Calculated properties

CuZn (Pm-3m), decohesion between adjacent (111) planes, split across an interplanar gap of 0.84 Å, exposing zinc on one face and copper on the opposite face by RPBE on rescaled r²SCAN geometries (remark: not checked against measurements) → rigid work of separation (both faces together, unrelaxed) 2.56 J/m², peak traction (in rigid separation, estimated at r2SCAN's peak opening) 14.5 GPa
HfSi2 (Cmcm), decohesion between adjacent (110) planes, C49 phase (c < a < b setting), cleaved across a 0.70 Å interplanar gap, Si-terminated on both faces by r2SCAN (remark: not checked against measurements; r2SCAN probably overstates the clean faces' magnetism) → rigid work of separation (both faces together, unrelaxed) 4.18 J/m², peak traction (in rigid separation) 26.3 GPa, opening at the peak traction 0.6 Å, rigid work of separation per broken bond 0.71 eV
AlN (P63mc), decohesion between adjacent (10-14) planes, w-structure, cut plane between atomic layers spaced by 0.38 Å, Al termination on both sides by r2SCAN (remark: not checked against measurements; may depend on the slab's thickness) → rigid work of separation (both faces together, unrelaxed) 8.07 J/m², rigid work of separation per broken bond 3.09 eV